compound	symmetry	theory	remark	result
CrAsS	Pca21	r2SCAN	-	Bader volume averaged over Cr sites 10.8 Å³; Bader volume averaged over As sites 21.1 Å³; Bader volume averaged over S sites 20.7 Å³
Sc<sub>2</sub>CoZnC	P4/mmm	r2SCAN	-	carbon electric field gradient (V<sub>zz</sub>) -2.01 ×10²¹ V/m²; asymmetry parameter of the electric field gradient at C 0.00
CaZnSnF<sub>6</sub>	P312	r2SCAN	-	Zn 3d orbital occupancy per atom 10; normalized first moment of the occupied Zn 3d projected density of states about the VBM -4.47 eV; Sn 5s orbital occupancy per atom 1.9; normalized first moment of the occupied Sn 5s projected density of states about the VBM -3.24 eV; Sn 5p orbital occupancy per atom 0.6; normalized first moment of the occupied Sn 5p projected density of states about the VBM -4.62 eV
LiPaCS	R-3m	r2SCAN	-	ab-plane hole mass 0.82 m_0
KCaMnCl<sub>6</sub>	C2/c	r2SCAN+U+rVV10	-	net magnetization 0.44 μ_B/atom
Sr2MgAu4In3	P-4m2	r2SCAN	-	reflectance at 450 nm 64 %; reflectance at 550 nm 67 %; reflectance at 633 nm 71 %; reflectance at 650 nm 72 %
trigonal SrEuAg2As2	P-3m1, no. 164	r2SCAN	-	spontaneous magnetization 0.56 T; spin polarization of the density of states at the Fermi level 99 %
Zr<sub>4</sub>NS<sub>5</sub>	C2/m	r2SCAN	-	unscreened free-electron (Drude) plasma energy 2.53 eV; minimum unscreened plasma energy over polarizations 1.28 eV; lowest plasmon frequency 1.24 eV; width of the transparent region above the plasmon frequency 0.09 eV; fraction of incident sunlight absorbed by an opaque specimen 57 %; T<sub>vis</sub> of a 10 nm film 35 %
CaReBr<sub>6</sub>	R-3	r2SCAN+rVV10	-	nearest-neighbour bond length d(Re–Br) 2.52 Å; nearest-neighbour bond length d(Ca–Br) 2.90 Å
Sr2MgPtO6	Fm-3m	r2SCAN	-	interband imaginary permittivity ε″ at 0.5 eV 29; interband imaginary permittivity ε″ at 0.75 eV 11; interband imaginary permittivity ε″ at 1 eV 0.97; interband imaginary permittivity ε″ at 1.25 eV 1.2; interband imaginary permittivity ε″ at 1.5 eV 2.3; interband imaginary permittivity ε″ at 2 eV 2.3
monoclinic TmO(OH)	-	r2SCAN shifted to the HSE06 gap	4f levels left out	threshold energy for direct absorption of 1 per micrometer 6.30 eV; calculated absorption threshold measured from the band-gap energy 0.52 eV; threshold energy for direct absorption of 10 per micrometer 6.77 eV; linear absorption coefficient (direct transitions, 589 nm) 0.00 per μm; limiting efficiency of a 0.5-micrometre-thick solar cell based on the direct absorption spectrum 0.0 %
Ir<sub>2</sub>Zn<sub>3</sub>	C2/m	r2SCAN	-	unscreened free-electron (Drude) plasma energy 4.43 eV; minimum unscreened plasma energy over polarizations 3.84 eV; lowest plasmon frequency 16.52 eV; negative of the ratio of the real to the imaginary part of the permittivity at 633 nm 0.06; fraction of incident sunlight absorbed by an opaque specimen 40 %; T<sub>vis</sub> of a 10 nm film 19 %
Y<sub>2</sub>Al<sub>3</sub>Si	Pmm2	r2SCAN	-	unscreened free-electron (Drude) plasma energy 3.62 eV; minimum unscreened plasma energy over polarizations 3.02 eV; lowest plasmon frequency 14.47 eV; negative of the ratio of the real to the imaginary part of the permittivity at 633 nm 0.02; fraction of incident sunlight absorbed by an opaque specimen 46 %; T<sub>vis</sub> of a 10 nm film 22 %
NiZn7	Fm-3m	r2SCAN	-	interband imaginary permittivity ε″ at 3 eV 20; interband imaginary permittivity ε″ at 5 eV 4.3
Mg<sub>2</sub>In<sub>3</sub>CrS<sub>8</sub>	R-3m	r2SCAN	-	Bader volume averaged over Mg sites 6.7 Å³; Bader volume averaged over In sites 14.8 Å³; Bader volume averaged over Cr sites 10.2 Å³; Bader volume averaged over S sites 29.3 Å³
Rh<sub>4</sub>SiAs<sub>3</sub>	Pm	r2SCAN	-	single-crystal elastic constant C44 89.7 GPa; single-crystal elastic constant C55 93.6 GPa; single-crystal elastic constant C66 82.7 GPa; single-crystal elastic constant C15 4.6 GPa; single-crystal elastic constant C25 1.2 GPa; single-crystal elastic constant C35 -8.3 GPa